Simulation summary

Within PBEsol + dilute-defect thermodynamics with r2SCAN vibrations, the point defect Vac_{Al} in Al2Ti (Cmmm) (site of multiplicity 2 and symmetry mmm, lowest such form found, with the a axis shorter than b) (remark: the same calculation in r2SCAN missed its lab check on diffusion in compounds) is found to have a log10 of the equilibrium defect site fraction (per lattice site) at 400 °C, on-stoichiometry of -13.2, a log10 of the equilibrium defect site fraction (per lattice site) at 400 °C, 0.2 at.% Al excess of -15.0 and a log10 of the equilibrium defect site fraction (per lattice site) at 400 °C, 0.2 at.% Ti excess of -11.4.

Si vacancy in CoSi2 (Fm-3m) was studied in RPBE + dilute-defect thermodynamics with r2SCAN vibrations (remark: the same calculation in r2SCAN missed its lab check on diffusion in compounds; the vibrations may not be converged with the k-points), where its log10 of the equilibrium defect site fraction (per lattice site) at 400 °C, on-stoichiometry equals -15.0, its log10 of the equilibrium defect site fraction (per lattice site) at 400 °C, 0.2 at.% Co excess equals -13.1 and its log10 of the equilibrium defect site fraction (per lattice site) at 400 °C, 0.2 at.% Si excess equals -16.3.

Within RPBE + dilute-defect thermodynamics with r2SCAN vibrations, the point defect Al_{Pt} in PtAl (P2_13) (remark: not checked against measurements) is found to have a log10 of the equilibrium defect site fraction (per lattice site) at 400 °C, on-stoichiometry of -14.1, a log10 of the equilibrium defect site fraction (per lattice site) at 400 °C, 0.2 at.% Al excess of -2.7 and a log10 of the equilibrium defect site fraction (per lattice site) at 400 °C, 0.2 at.% Pt excess of -21.6.

Antisite–interstitial pair (Ru_Si + Si_i) in Ru2Si (Pnma) (lowest such form found) was studied in RPBE + dilute-defect thermodynamics with r2SCAN vibrations (remark: not checked against measurements), where its log10 of the equilibrium defect site fraction (per lattice site) at 400 °C, on-stoichiometry equals -21.9, its log10 of the equilibrium defect site fraction (per lattice site) at 400 °C, 0.2 at.% Ru excess equals -20.4 and its log10 of the equilibrium defect site fraction (per lattice site) at 400 °C, 0.2 at.% Si excess equals -23.3.